- ZrSi2 (Cmcm), interstitial S, most stable site, S takes a site of Si and pushes that atom out, S next to 3 Si and 4 Zr, host Si displaced off the lattice sites: r2SCAN minimum S-Si distance 2.42 Å, minimum S-Zr distance 2.66 Å, d(S–V_Si) with the vacancy at the nearest ideal Si site 0.42 Å